{"compound": "ICl", "space_group": "P21/c", "method": "HSE06, corrected for spin-orbit coupling", "remark": "it relaxed far from the starting structure", "computed direct gap Eg^dir [eV]": 3.01}
{"compound": "Tl6SeI4", "space_group": "P4/mnc", "method": "HSE06", "computed direct gap Eg^dir [eV]": 2.26, "measured": "band gap 1.86 eV"}